First-principles data

an alpha-Zr(10-10) slab (P63/mmc) (d_slab = 16.5 Å) was studied in RPBE, where its density of states within about 0.2 eV of the Fermi level equals 1.198 states/eV per atom.
A neutral missing O atom (VO) in Ba2LaTaO6 (R-3) (supercell size: 40 atoms, reference: pure elements) was studied in MACE-MPA-0 (machine-learned potential), where its defect formation energy equals 6.1 eV.
Within PBE0, La2AlGaO6 (R-3) is found to have a calculated band gap of 6.7 eV.
a L10 NiFe(110) slab (P4/mmm) (d_slab = 14.0 Å) was studied in WC, where its density of states within about 0.2 eV of the Fermi level equals 0.810 states/eV per atom, its spin polarisation near the Fermi level equals -47.10 % and its largest spin moment on one atom equals 2.901 μB.
Within r²SCAN, I substituting for S in TaSnS2 (P63/mmc) (1 in 16) (remark: doubtful) is found to have a substitution energy of 1.8 eV.
A 2D sheet of LiBiCl4 (C2/m) (1L) was studied in r²SCAN+rVV10, where its electron affinity equals 4.5 eV.
Within PBE+D3(BJ), an ordered Ga0.5Al0.5N(11-20) slab (P3m1) (d_slab = 9.4 Å) is found to have a calculated smallest direct gap of 2.401 eV.
Within PBEsol, a neutral In vacancy (site 1 of 2) in In2Ga2Al3Sb7 (Cm) (42-atom cell) (remark: doubtful: it relaxed to a cell whose proportions differ from the given one's by over 8%) is found to have a net spin moment of the cell of 0.668 μB and a largest spin moment on one atom of 0.062 μB.